CoN [F-43m], at 6 GPa by HSE → density of states within about 0.2 eV of the Fermi level 0.578 states/eV per atom, mean Fermi velocity 5.971 10⁵ m/s
VFeF6 [R-3, rhombohedral], +1% (0001) biaxial strain by GGA-PBEsol → density of states within about 0.2 eV of the Fermi level 0.594 states/eV per atom, spin polarisation near the Fermi level -100 %, largest spin moment on one atom 3.763 μB, energy relative to the unstrained cell 0.057 meV/atom, mean in-plane stress, positive in tension 0.174 GPa
MgZrZn [P4/nmm] by r2SCAN+SOC → density of states within about 0.2 eV of the Fermi level 0.522 states/eV per atom
Ta5Hg [P4/mmm, tetragonal], lattice fixed to that of Zr5Hg by WC → density of states within about 0.2 eV of the Fermi level 1.214 states/eV per atom
NbPt3 [Pm-3m, cubic], +1% (001) biaxial strain by PBEsol+SOC → density of states within about 0.2 eV of the Fermi level 1.357 states/eV per atom, mean Fermi velocity 2.143 10⁵ m/s, energy relative to the unstrained cell 2.906 meV/atom, mean in-plane stress, positive in tension 3.081 GPa
Zr3RhCu2Al3 [P-62m, hexagonal] by HSE → density of states within about 0.2 eV of the Fermi level 0.508 states/eV per atom, shear modulus (Hill average) 68.38 GPa, Young's modulus (Hill average) 175.7 GPa, elastic constant C11 213.6 GPa, elastic constant C12 90.29 GPa, elastic constant C13 107.7 GPa
Au5Sn [R32, rhombohedral], uniaxially strained by +0.75% along [0001] by WC → density of states within about 0.2 eV of the Fermi level 0.279 states/eV per atom
YMo2B6 [P6/mmm, hexagonal] by r²SCAN → density of states within about 0.2 eV of the Fermi level 0.458 states/eV per atom
Ba2AuCu [R3m], -2.4% uniaxial strain along [1-100] by r2SCAN+SOC → density of states within about 0.2 eV of the Fermi level 0.675 states/eV per atom, mean Fermi velocity 3.347 10⁵ m/s
Ru2NiAl3 [P4/mmm, tetragonal] by GGA-PBEsol → density of states within about 0.2 eV of the Fermi level 0.588 states/eV per atom
Hf2SnSb3 [P-4m2, tetragonal], +0.75% (100) biaxial strain by HSE → density of states within about 0.2 eV of the Fermi level 0.334 states/eV per atom, energy relative to the unstrained cell 1.440 meV/atom, mean in-plane stress, positive in tension 1.206 GPa
Au2AgCuIn2 [P-4m2, tetragonal] by optB88-vdW → density of states within about 0.2 eV of the Fermi level 0.375 states/eV per atom
orthorhombic PtSi [Pnma], +3% biaxial strain in the (100) plane, other dimensions held by GGA-PBEsol → density of states within about 0.2 eV of the Fermi level 0.260 states/eV per atom, energy relative to the unstrained cell 34.36 meV/atom, mean in-plane stress, positive in tension 11.24 GPa
PdPtSi2 [Pmc21], on the lattice of CoPtSi2 by r²SCAN → density of states within about 0.2 eV of the Fermi level 0.240 states/eV per atom
Hf2ZrN [Immm] by GGA-PBEsol → density of states within about 0.2 eV of the Fermi level 0.683 states/eV per atom, mean Fermi velocity 3.039 10⁵ m/s
BaIrSiO6 [P312, trigonal] by PBEsol+SOC → density of states within about 0.2 eV of the Fermi level 0.461 states/eV per atom, largest spin moment on one atom 0.526 μB, largest orbital moment on one atom, in size 0.124 μB
Ag2SbS3 [Imm2] by LDA → density of states within about 0.2 eV of the Fermi level 0.307 states/eV per atom, shear modulus (Hill average) 11.34 GPa, Young's modulus (Hill average) 31.33 GPa, Poisson's ratio (Hill average) 0.381, longitudinal speed of sound in a polycrystal 3.319 km/s, transverse speed of sound in a polycrystal 1.454 km/s
V2Ni [Fmmm, orthorhombic], +2% biaxial strain in (010), no Poisson relaxation by HSE → density of states within about 0.2 eV of the Fermi level 0.724 states/eV per atom, mean Fermi velocity 4.320 10⁵ m/s, energy relative to the unstrained cell 14.22 meV/atom, mean in-plane stress, positive in tension 8.992 GPa
Mn2FeRu [Pmm2], at 4 GPa by r²SCAN → density of states within about 0.2 eV of the Fermi level 1.079 states/eV per atom, mean Fermi velocity 3.386 10⁵ m/s
ordered PtSi0.25Ge0.75 [R3m, rhombohedral], lattice fixed to that of Sn4SiGe3 by optB88-vdW (remark: doubtful: a control may not isolate what it is meant to, or may not be quite as described) → density of states within about 0.2 eV of the Fermi level 0.334 states/eV per atom
L12 YAl3 [Pm-3m, cubic] by r²SCAN → density of states within about 0.2 eV of the Fermi level 0.277 states/eV per atom, mean Fermi velocity 8.927 10⁵ m/s, shear modulus (Hill average) 69.22 GPa, Young's modulus (Hill average) 162.1 GPa, elastic constant C11 172.2 GPa, elastic constant C12 37.10 GPa
TiIr3 [Pm-3m, cubic], lattice fixed to that of TiNi3 by TPSS → density of states within about 0.2 eV of the Fermi level 0.461 states/eV per atom, mean Fermi velocity 6.637 10⁵ m/s
ordered InAs0.4Sb0.6 [R3m, rhombohedral] by HSE → density of states within about 0.2 eV of the Fermi level 0.026 states/eV per atom
Ba2Sb [I4/mmm, tetragonal] by GGA-PBEsol (remark: doubtful) → density of states within about 0.2 eV of the Fermi level 0.691 states/eV per atom